## cyclo[CCHCHCHCHCH]* + O* → cyclo[CCCHCHCHCH]* + OH* on Mo(321)
optB88-vdW//rev-vdW-DF2 results
remark: the same calculation in rev-vdW-DF2 missed its lab check
activation barrier from the separately adsorbed reactants: 1.19 eV